DFT results

r²SCAN gives the La-Ru-Zn compound La6RuZn5 in Immm a width of hyperbolic range of 0.00 eV and a mean interband ε2 from 800 to 2500 nm of 39.
r²SCAN predicts that CuSc5S4 (copper scandium sulfide) in C2/m has a width of hyperbolic range of 0.00 eV and a mean interband ε2 from 800 to 2500 nm of 33.
r²SCAN gives Y4Rh3Si in Pmm2 a width of hyperbolic range of 0.00 eV and a mean interband ε2 from 800 to 2500 nm of 42.
r²SCAN predicts that Sr3Pd2Au2Ge4 in Immm has a width of hyperbolic range of 0.36 eV and a mean interband ε2 from 800 to 2500 nm of 29.